Calculated properties

Cs2LiScSb2 (Ibam) was studied in r2SCAN+rVV10, where its ΔHf equals -0.87 eV atom⁻¹. Within r²SCAN, TaNbSn (I4mm) is found to have a perceptual lightness L* of 77, a colour parameter a* of 0.00, a CIELAB yellow-blue coordinate b* of 3 and a C* of 3. Within r2SCAN+U, AgBiNiF6 (P-31c) is found to have a highest spin moment in any atom-centred sphere of 1.75 Bohr magnetons. BaEuI4 (C2/c) was studied in r2SCAN+rVV10, where its size of the spin moment per europium atom with spin-orbit interaction included equals 6.90 Bohr magnetons and its total spin moment (SOC included) equals 6.98 μB per formula unit.